Q: What does r2SCAN+rVV10 give for HBr(ads) on clean Cu(111) (coverage 1.14 × 10¹⁴ cm⁻², molecular state) (remark: at best metastable, as a reacted form is lower in r2SCAN+rVV10)?
A: The shortest interfacial Br-Cu bond, adsorbate Br to substrate Cu is 2.83 Å and the largest change in Br-H bond length on adsorption is 0.014 Å.